Computed values

Task: estimate the PBEsol result for molybdenum-site tantalum (Ta_Mo) (site 2 of 2) in tetragonal CaCdMo₂O₈ (I-4, #82) (1 out of 4).
Answer: lattice parameter along the a axis 5.221 Å, length of lattice vector c 11.05 Å, mean dopant-site bond length (CN = 4) 1.879 Å and atomic volume change ΔΩ/Ω0 0.017 %

Task: estimate the PBE result for zincblende ZnO.
Answer: lattice parameter along the a axis 4.625 Å
As measured, ZnO (F-43m) has a = 4.47 Å (zinc-blende).

Task: estimate the PBE+D3(BJ) result for Mo2SSe2Te (P3m1).
Answer: lattice parameter along the a axis 3.296 Å and length of lattice vector c 12.83 Å

Task: estimate the PBEsol result for rhombohedral Ge₉Sn (R3m, #160).
Answer: lattice parameter along the a axis 4.078 Å and length of lattice vector c 50.01 Å

Q: What does PBE give for monoclinic Ca₄PSbI₂ (C2/m, #12)?
A: The lattice parameter along the a axis is 15.29 Å, the unit cell dimension b is 4.456 Å, the length of lattice vector c is 7.807 Å, the ρ is 3.592 g cm⁻³, the mean nearest-neighbor separation is 3.020 Å and the average distance from Sb to its 6 nearest neighbors is 3.076 Å.

Task: estimate the PBE result for Fe substituting for In (site 2 of 3) in In3BAs4 (Pm) (16.7% Fe).
Answer: lattice parameter along the a axis 6.797 Å, unit cell dimension b 3.868 Å, length of lattice vector c 7.233 Å, mean dopant-site bond length (CN = 4) 2.483 Å and atomic volume change ΔΩ/Ω0 -5.379 %

Q: What does PBEsol give for a freestanding sheet of Pb₃GeI₈?
A: The lattice parameter along the a axis is 4.431 Å, the unit cell dimension b is 15.49 Å, the mean nearest-neighbor separation is 3.120 Å, the distance between the outermost atomic planes is 3.800 Å and the average distance from Ge to its 6 nearest neighbors is 3.011 Å.

Q: What does PBE give for NaSnP (Cmc21) (under +1% of biaxial strain in the (10-10) plane (on the ordered crystal's own axes))?
A: The lattice parameter along the a axis is 3.971 Å, the unit cell dimension b is 6.787 Å and the length of lattice vector c is 11.86 Å.

Q: What does PBEsol give for In4Ga3AlN8 (P-4)?
A: The lattice parameter along the a axis is 4.729 Å and the length of lattice vector c is 9.416 Å.

Task: estimate the PBE+D3(BJ) result for gallium-site cadmium (Cd_Ga) in trigonal In₃GaSe₂S₂ (P3m1, #156) (-3% biaxial strain in the (0001) plane, 1/4 doping).
Answer: lattice parameter along the a axis 3.770 Å, length of lattice vector c 16.40 Å, mean dopant-site bond length (CN = 4) 2.628 Å and atomic volume change ΔΩ/Ω0 -1.188 %

Task: estimate the rev-vdW-DF2 result for orthorhombic PbSe (Cmcm, #63).
Answer: lattice parameter along the a axis 4.282 Å, unit cell dimension b 11.99 Å, length of lattice vector c 4.472 Å, ρ 8.280 g cm⁻³, mean nearest-neighbor separation 2.846 Å and mean layer spacing 5.994 Å
When PbSe (Fm-3m) is measured, the density is 8.1 g/cm³ (300 K).

Task: estimate the PBEsol result for niobium-site molybdenum (Mo_Nb) in cubic NbCoPb (F-43m, #216) (1 out of 8).
Answer: lattice parameter along the a axis 5.969 Å, mean dopant-site bond length (CN = 4) 2.558 Å and atomic volume change ΔΩ/Ω0 -0.420 %